CoRhTa (P63/mmc), -1.5% equibiaxial strain in (0001) by MACE-MPA-0 (machine-learned potential) (remark: without LO-TO splitting) -> maximum zone-center phonon frequency (no LO-TO splitting) 255 cm^-1
Zn4CuPd (C2/m) by PET-OMat-S (machine-learned potential) (remark: without LO-TO splitting) -> maximum zone-center phonon frequency (no LO-TO splitting) 207 cm^-1
Cu2YBaGe2 (P-3m1) by DFT (PBEsol) (remark: without LO-TO splitting) -> maximum zone-center phonon frequency (no LO-TO splitting) 208 cm^-1
AlGa2ZnCa (I-4m2), -1.5% equibiaxial strain in (001) by HSE06 hybrid DFT (remark: without LO-TO splitting) -> maximum zone-center phonon frequency (no LO-TO splitting) 280 cm^-1
InAl5AsSb5 (P3m1) by PET-MAD-S 1.6 (machine-learned potential) (remark: without LO-TO splitting) -> maximum zone-center phonon frequency (no LO-TO splitting) 353 cm^-1
Bi3Al5Se3 (Pmm2) by DFT (PBEsol) (remark: without LO-TO splitting) -> maximum zone-center phonon frequency (no LO-TO splitting) 398 cm^-1
Au2Pd2Mo (P-3m1) by DFT (PBEsol) (remark: without LO-TO splitting) -> maximum zone-center phonon frequency (no LO-TO splitting) 232 cm^-1
ordered Sn0.25Ge0.75S0.5Se0.5 (R3m), -1.5% equibiaxial strain in (0001) by PET-OMat-S (machine-learned potential) (remark: without LO-TO splitting) -> maximum zone-center phonon frequency (no LO-TO splitting) 270 cm^-1